Calculated properties

| formula | space group | experiment | functional | calculated band gap [eV] |
|---|---|---|---|---|
| rhombohedral Cu3K3P2 | R-3m | - | hybrid DFT (HSE06) | 2.08 |
| Ag2GeTeO6 | R3 | - | G0W0 with spin-orbit coupling | 2.23 |
| trigonal Zn3BaSe4 | P3121 | - | r2SCAN+rVV10 | 1.78 |
| monoclinic TcHgTl6P8O16F16 | C2/m | - | hybrid DFT (HSE06) | 3.11 |
| orthorhombic Ag2BaGeS4 | I222 | Ag2BaGeS4 (tetragonal, I-42m): band gap 2.12 eV | an optimally tuned hybrid with spin-orbit coupling | 2.04 |
| triclinic V16Zn6GdNaO48 | P1 | - | hybrid DFT (HSE06) | 3.75 |
| hexagonal AlGaTe2 | P63mc | - | HSE06+D3 | 0.99 |
| α-lithium aluminate | R-3m | - | an optimally tuned hybrid | 10.25 |